monoclinic ZrO₂ (P2₁/c), Ta-Sr pair (TaZr–SrZr), charge 0, spin 1/2, about C1 symmetry, nucleus: Zr with 7 O at 2.04 to 2.24 Å, 3.13 Å from the atom with the most spin / DFT-HSE06 (remark: this charge is never the stable one; the isotropic part is numerically unsure by about 3 MHz; the isotropic part lacks core polarization) / isotropic ⁹¹Zr hyperfine coupling a 4.33 MHz